DFT results

compound  space group  case  functional  remark  result
NbSiC$_{2}$  P3m1  -  r2SCAN meta-GGA  doubtful: it includes the strain energy of another functional's geometry  ΔH$_{f}$ -0.04 eV atom⁻¹
ordered Ge$_{2.5}$Si$_{0.5}$N$_{4}$  I-4  -1.5% biaxial strain in the (100) plane  HSE06@PBE  -  computed E$_{g}$ 3.81 eV